compound	case	functional	remark	result
low-density a-InGaZnO₄ (ρ = 5.24 g/cm³)	O atom (bonded to 1 In, 1 Ga and 1 Zn at 1.82 to 2.09 Å) (the higher in coupling of 2 such), quenched structure 5, no defects	HSE06 on r2SCAN geometries	such values missed their lab check; a learned potential made the glass; the sign means little, as η is near 1	¹⁷O QCC (C_Q) 5.70 MHz
amorphous ternary oxide containing gallium and zinc in a mole ratio of 1 to 5	O atom (bonded to 1 Ga and 2 Zn at 1.83 to 1.94 Å), quenched structure 1, no defects	r²SCAN	such values missed their lab check; a learned potential made the glass	¹⁷O QCC (C_Q) 5.26 MHz; quadrupole asymmetry parameter η 0.80
amorphous In-Ga oxide (In:Ga = 1:2)	O atom (bonded to 1 In and 2 Ga; 3.56 Å from the defect) at an O vacancy (charge 0; the missing O was bonded to 2 In and 2 Ga; nearest metals Ga at 1.8 Å, In at 1.8 Å, Ga at 2.2 Å, In at 2.8 Å and Ga at 3.5 Å)	r²SCAN	such values missed their lab check; a learned potential made the glass; includes a lasting rearrangement of the glass	¹⁷O QCC (C_Q) 5.13 MHz; quadrupole asymmetry parameter η 0.28
amorphous In-Ga-Zn oxide (In:Ga:Zn = 2:1:1)	O atom (bonded to 2 In, 1 Ga and 1 Zn at 2.03 to 2.22 Å), defect-free, quenched sample 1	r2SCAN with semicore states	such values missed their lab check; a learned potential made the glass	¹⁷O QCC (C_Q) -2.97 MHz